Calculated properties

## amorphous 1:3:6 indium-gallium-zinc oxide, Zn atom (neighbours O at 1.93, 1.98 and 2.04 Å; nearest metal Zn at 2.80 Å; 1.58 Å from the defect) at an O vacancy with one H 2.4 Å away (charge 0; as H on metal; the missing O was bonded to 1 Ga and 2 Zn; the metals nearest to the vacant site are Zn at 1.6 Å, Ga at 1.8 Å, Ga at 2.7 Å, Zn at 2.9 Å and Zn at 3.4 Å)
DFT (r2SCAN) results
remark: not checked against measurements; a learned potential made the glass; the isotropic part lacks core polarization; this form is never the stable one in HSE06
isotropic ⁶⁷Zn hyperfine coupling: 305 MHz
principal ⁶⁷Zn hyperfine value (smallest in size): 295 MHz
principal ⁶⁷Zn hyperfine value (middle in size): 295 MHz
principal ⁶⁷Zn hyperfine value (largest in size): 325 MHz

## reaction of SiBr3F with HF to form SiBr2F2 and HBr in the gas phase
ωB97X-D3(BJ) results
Si-F distance (new bond in the first product): 1.58 Å
Si-F Mayer bond order (new bond in the first product): 1.19
Hirshfeld charge on the Si in the first product: 0.45 e
H-Br distance (new bond in the second product): 1.42 Å
H-Br Mayer bond order (new bond in the second product): 0.99

## Si3H8 + I → SiH3SiH2SiH2 + HI reaction with all species adsorbed on Si/Ti-terminated Ti5Si3(0001)
r2SCAN+rVV10//rev-vdW-DF2 results
remark: not checked against measurements; run without spin, with rev-vdW-DF2's change with spin added; the program warned about an electronic state; an adsorbate has partly split
reaction energy (each species adsorbed separately): 1.59 eV

## ZnO (P63mc) with Bi on 2.78% of the Zn sites (1.2×10²¹ cm⁻³), periodic array of neutral dopants, at the undoped r2SCAN lattice, no spin-orbit coupling
LAK on r2SCAN geometries results
remark: the same calculation in HSE06 missed its lab check
rise of the absorption edge (undoped host with as many electrons in rigid bands): 1.319 eV
optical effective mass (undoped host with as many electrons in rigid bands): 0.469 m_e
unscreened plasma energy (undoped host with as many electrons in rigid bands): 1.86 eV

## N_2O≡Si• dangling bond with added S, near the Si4O5N2/Si(001) interface, 1.9 Å deep in a-Si4O5N2, measured from interface 1
HISS results
remark: one site in one model; the site was built around H, so may be tight; a lower structure may be missing; not checked against measurements
passivation reaction energy (negative if exothermic) exchanging atoms with orthorhombic S8 (Fermi level at mid-gap of Si): -0.12 eV
passivation reaction energy (negative if exothermic) from H2S, releasing H2 (Fermi level at mid-gap of Si): 0.37 eV

## hydroxylated wurtzite ZnO(0001), with 5.6 bridging OH per nm², ordered monolayer of the silanetriol C8H20O3Si (O-H* + R-Si(OH)3 → O-Si(OH)2R* + H2O, R = octyl), areal density 3.7 nm⁻², 2-molecule supercell
rev-vdW-DF2 results
remark: the polar slab has an unscreened field; the silanes aren't cross-linked; protons moved, so the layer isn't quite the equation's product; includes a rearrangement of the surface
number of gauche bonds in the tails: 0 per cell
mean number of bonds to the surface: 2.5 per molecule
mean bond length from the molecule's Si to the surface's O: 1.68 Å
mean bond length from the molecule's O to the surface's Zn: 2.01 Å

## free-standing 1T-SnS2 monolayer with Re at the Sn site
dielectric-dependent range-separated hybrid r2SCAN results
remark: the defect holds the carrier little better than the perfect sheet does; such values missed their lab check
transition level above valence band (+2/+1): 0.34 eV
transition level below conduction band (+2/+1): 3.25 eV
transition level relative to the vacuum level (+2/+1): -7.69 eV

## one hydrogen atom introduced into the amorphous TaC structure, single supercell, lowest-energy position, d(Ta) = 2.04, 2.08, 2.22, 2.48 Å
DFT (r2SCAN) results
remark: a learned potential made the glass
vibrational frequency of H in the fixed host (lowest of three modes): 662 cm⁻¹
vibrational frequency of H in the fixed host (middle of three modes): 1060 cm⁻¹
vibrational frequency of H in the fixed host (highest of three modes): 1121 cm⁻¹

## HfSSe/ZrS2 van der Waals bilayer midway between AbC AbC and AbC BcA stacking, upper HfSSe layer with Se facing ZrS2, S facing vacuum and Hf in between, site order bottom to top, uppercase = anion, coherently strained layers
optB86b-vdW results
remark: not checked against measurements
electrostatic potential step (vacuum above minus below): 59.9 mV

## α-Ti in P63/mmc, Pd on Ti's site next to a vacancy of Ti, in the lowest form on its migration path
DFT-PBEsol results
remark: a rival form or path lies close; this method missed its lab check
relaxation volume: -10.8 Å³

## splitting of RhO(CH2CHCHCH2)* into co-products RhO* and CH2CHCHCH2* on the (100) face of rhodium
r2SCAN+rVV10//rev-vdW-DF2 results
remark: the same calculation in rev-vdW-DF2 missed its lab check
activation barrier from the adsorbed reactant: 0.41 eV

## reaction HfCpCl3* → HfCpCl2* + Cl* on Hf/N-terminated HfN(100)
harmonic transition-state theory on optB88-vdW//rev-vdW-DF2 results
remark: the same calculation in rev-vdW-DF2 missed its lab check on barriers
log10 of the forward rate constant in s⁻¹ (200 °C): 9.5
log10 of the forward rate constant in s⁻¹ (300 °C): 10.0
log10 of the forward rate constant in s⁻¹ (400 °C): 10.4
log10 of the backward rate constant in s⁻¹ (300 °C, per site at unit coverages): 8.2
log10 of the reaction probability per collision from the gas (300 °C): 0.0